DFT results

| Crystal | Space group | System | Method | Remark | CQ(³⁹K) [MHz] |
|---|---|---|---|---|---|
| β-Ga2O3 | C2/m | K on Ga's site, charge +1, spin 3/2, on the Ga site with 4 O at a mean 1.84 Å, about C1 symmetry, nucleus: K with 6 O at 2.22 to 3.22 Å, part of the defect, 2.22 Å from the atom with the most spin | PBEsol on HSE06 geometries | a lower, rearranged state exists; the sign means little, as η is near 1 | -3.89 |